DFT results

In8AsPSb6 (space group Imm2) (+1.5% uniaxial strain along [100]) was studied in PET-OMAD-S (machine-learned potential), where its strain energy per atom equals 1.262 meV/atom and its σ (uniaxial, tension positive) equals 0.810 GPa. Within SCAN, cubic GeSn5N8 (space group F-43m, cubic) (-1.5% [001] uniaxial strain) is found to have a strain energy per atom of 2.101 meV/atom and a σ (uniaxial, tension positive) of -3.364 GPa.